{"formula": "Ti3VO8", "sg": "Cm", "case": "+1% equibiaxial strain in (001)", "xc": "GGA-PBEsol", "largest single-site spin moment (m_max) [Bohr magnetons]": 0.658, "strain energy Es [meV per atom]": 2.553, "⟨σ∥⟩ (tension positive) [GPa]": 3.461}
{"formula": "Ga2PAs", "sg": "Pmn21", "xc": "GFN1-xTB (tight binding)", "bulk modulus K [GPa]": 63}
{"formula": "bromine trifluoride", "sg": "Cmc21", "case": "[001] axis strained uniaxially by +3%", "xc": "GW (G0W0 from PBEsol)", "computed minimum direct band gap [eV]": 5.739}
{"formula": "AuCuSn2", "sg": "P-3m1", "case": "+1.6% equibiaxial strain in (0001)", "xc": "revPBE", "near-Fermi-level density of states (DOS, window half-width ≈ 0.2 eV) [states/eV per atom]": 0.347, "⟨vF⟩ [10⁵ m/s]": 10.93}
{"formula": "ordered SnSe1.25S0.75", "sg": "Cm", "xc": "r²SCAN+D3(BJ)", "remark": "doubtful", "hole conductivity effective mass (directional harmonic mean) [m_0]": 0.671}
{"formula": "CrN", "sg": "P-6m2", "case": "on the lattice of WN", "xc": "GGA-PBE", "lowest q = 0 optical phonon frequency ν_opt (minus sign if imaginary) [cm-1]": -256.4}
{"formula": "rutile niobium dioxide", "experimental value": "formation enthalpy -797 kJ/mol (rutile type)", "xc": "GGA-PBEsol", "E_form [eV per atom]": -2.65}
{"formula": "BaSr3", "sg": "Fm-3m", "xc": "GGA-PBEsol", "lattice parameter a [angstrom]": 9.481, "ρ [g/cm^3]": 3.119, "avg. NN distance rNN [angstrom]": 4.105}
{"formula": "InTe", "case": "sheet, +1% uniaxial strain in its plane, at right angles to a shortest lattice vector", "xc": "GGA-PBE", "avg. NN distance rNN [angstrom]": 2.856, "out-of-plane distance between the outermost atoms [angstrom]": 5.583, "minimum first-shell coordination distance d_min of In [angstrom]": 2.826, "maximum first-shell In–neighbour separation r_max [angstrom]": 2.894, "in-plane lateral strain [%]": -0.229}
{"formula": "tantalum dioxyfluoride", "sg": "P4/mmm", "case": "[110] axis strained uniaxially by +0.75%", "xc": "GGA-PBEsol", "volume [Å^3/atom]": 15.2}
{"formula": "cubic strontium chloride", "case": "+1% equibiaxial strain in (001)", "experimental value": "unstrained SrCl2 (fluorite, Fm-3m): density 3.052 g/cm³ (300 K, X-ray density)", "xc": "GGA-PBEsol", "ρ [g/cm^3]": 3.150, "avg. NN distance rNN [angstrom]": 3.005, "minimum first-shell coordination distance d_min of Sr [angstrom]": 3.005, "maximum first-shell Sr–neighbour separation r_max [angstrom]": 3.005, "(001) out-of-plane strain [%]": -0.542}
{"formula": "Sr3V2IrO9", "sg": "C2/c", "xc": "r²SCAN", "net magnetic moment μ [μ_B/atom]": 0.07}